{"compound": "YRhH3", "space_group": "Pm-3m", "method": "DFT (PBEsol)", "electrical resistivity of a square nanowire 8 nm wide at 300 K [micro-ohm cm]": 19.9}
{"compound": "La2Ir2I", "space_group": "P-6m2", "method": "DFT (PBEsol)", "electrical resistivity of a square nanowire 8 nm wide at 300 K [micro-ohm cm]": 118.6}
{"compound": "Os2AgAu2Al3", "space_group": "P4/mmm", "method": "DFT (PBEsol)", "electrical resistivity of a square nanowire 8 nm wide at 300 K [micro-ohm cm]": 18.0}
{"compound": "fcc scandium dihydride", "method": "DFT (PBEsol)", "electrical resistivity of a square nanowire 8 nm wide at 300 K [micro-ohm cm]": 20.0, "phonon-limited mass resistivity at 300 K [μΩ cm g/cm³]": 32.0}
{"compound": "LaThSi2", "space_group": "Cmcm", "method": "DFT (PBEsol)", "electrical resistivity of a square nanowire 8 nm wide at 300 K [micro-ohm cm]": 51.2}
{"compound": "Mg2Pd", "space_group": "I4/mcm", "method": "DFT (PBEsol)", "electrical resistivity of a square nanowire 8 nm wide at 300 K [micro-ohm cm]": 23.6}
{"compound": "Be4PbAs3", "space_group": "P4/mmm", "method": "DFT (PBEsol)", "electrical resistivity of a square nanowire 8 nm wide at 300 K [micro-ohm cm]": 77.2}
{"compound": "La2YbTh2", "space_group": "R-3m", "method": "DFT (PBEsol)", "electrical resistivity of a square nanowire 8 nm wide at 300 K [micro-ohm cm]": 62.8}
{"compound": "RbBe2Sb2", "space_group": "I4/mmm", "method": "DFT (PBEsol)", "electrical resistivity of a square nanowire 8 nm wide at 300 K [micro-ohm cm]": 29.0}
{"compound": "Sc2IrH2", "space_group": "I4/mmm", "method": "DFT (PBEsol)", "electrical resistivity of a square nanowire 8 nm wide at 300 K [micro-ohm cm]": 20.3}
{"compound": "CaF (calcium monofluoride)", "space_group": "P4/nmm", "method": "DFT (PBEsol)", "electrical resistivity of a square nanowire 8 nm wide at 300 K [micro-ohm cm]": 18.6}
{"compound": "YScAs2", "space_group": "P4/mmm", "method": "DFT (PBEsol)", "electrical resistivity of a square nanowire 8 nm wide at 300 K [micro-ohm cm]": 55.1}